Compound	Symmetry	System	Theory	Result	experiment
orthorhombic AuK2P	Cmcm, orthorhombic	-	r²SCAN	crystallographic density Dx 4.55 g/cm3; E_hull (compound itself excluded from the hull) -60 meV per atom; cohesive energy (E_coh) 2.73 eV per atom	-
tetragonal Ag6CdLi	P4/mmm, tetragonal	-	r²SCAN	calculated electronic band gap 0.00 eV	-
orthorhombic S2Sc2Se	Immm, orthorhombic	-	HSE06+D3	calculated direct band gap 2.48 eV; crystallographic density Dx 3.58 g/cm3; E_hull (compound itself excluded from the hull) 27 meV per atom	-
Zr3AlC2 MAX phase	P63/mmc	(20-21) surface	r2SCAN+rVV10	surface formation energy 2.23 J/m^2	-
ZrNbC2	R-3m	-	r²SCAN	phonon-limited resistivity at 300 K along the most conductive direction (r2SCAN, with any spin-orbit correction) 20.34 uOhm cm	-
orthorhombic Te3Y4Zn	Cmmm, orthorhombic	-	r2SCAN+rVV10	intermediate principal plasma energy normalized to the largest 0.94; solar absorptance αs (flat surface) 57 %; daylight transmittance at a film thickness of 200 nm 0.00 %; plasmonic figure of merit −ε′/ε″ at 555 nm 0.00; spectral reflectance at 555 nm 28 %; polarization contrast in reflectance at 555 nm 7 points	-
powellite (calcium molybdate)	-	-	r²SCAN	crystallographic density Dx 4.28 g/cm3; E_hull (compound itself excluded from the hull) -184 meV per atom; cohesive energy (E_coh) 5.92 eV per atom	density = 4.26 g/cm³ (powellite)
BaIn2Pb6	Immm	-	r²SCAN	volume per atom 32.4 A^3/atom	-